DFT results

When C on N's site next to interstitial H in h-BN (P63/mmc) (at the measured lattice, charge -1, spin 1/2, about C3v symmetry, nucleus: B with 3 N at 1.45 Å, 3.32 Å from the atom with the most spin, mean of 3 alike) is calculated with r²SCAN on HSE06 geometries (remark: this charge is never the stable one; in a test radical the isotropic part was over 25% off the all-electron value), the isotropic ¹¹B hyperfine coupling constant is 3.41 MHz and the axial part b of the boron-11 hyperfine tensor (where A∥ = a + 2b) is 1.50 MHz.